With PET-OMAD-S (machine-learned potential), we obtain for a neutral vacancy on the Ti sublattice in tetragonal CoTiGe2 (P4/nmm, no. 129) (32-atom supercell, elemental reference states) an E_f of 2.9 eV.

With DFT-PBEsol, we obtain for a neutral vacancy on the N sublattice (site 2 of 5) in monoclinic Ga8N7P (Cm, no. 8) (32-atom supercell, elemental reference states) an E_f of 2.6 eV.

With r2SCAN+rVV10, we obtain for a neutral vacancy on the Mo sublattice in orthorhombic Mo2TiWS8 (Imm2, no. 44) (24-atom supercell, elemental reference states) (remark: doubtful: it includes the strain energy of another functional's geometry) an E_f of 6.5 eV.

Calculations on a neutral vacancy on the Ge sublattice (10-fold site) in orthorhombic Ti5Ge3 (Fmmm, no. 69) (32-atom supercell, Ti-rich conditions) with DFT (r2SCAN) yield an E_f of 2.9 eV.

With hybrid DFT (HSE06), we obtain for a neutral vacancy on the Ag sublattice in rhombohedral Ag3BaTe3 (R-3, no. 148) (28-atom supercell, elemental reference states) (remark: doubtful: it includes the strain energy of another functional's geometry) an E_f of 1.5 eV.

Calculations on a neutral Sb vacancy in a sheet of MgSb2F8 (33-atom cell, from the pure elements) with hybrid DFT (HSE06) (remark: doubtful: it includes the strain energy of another functional's geometry) yield an E_f of 6.4 eV.

Calculations on a neutral vacancy on the vanadium sublattice (site 2 of 2) in monoclinic V6C5 (C2/m, no. 12) (33-atom supercell, V-rich conditions) with r2SCAN+rVV10 yield an E_f of 4.5 eV.

With PET-OMAD-S (machine-learned potential), we obtain for a neutral Ba vacancy in Ba3MgLa3Se8 (R-3m) (30-atom cell, from the pure elements) an E_f of 3.0 eV.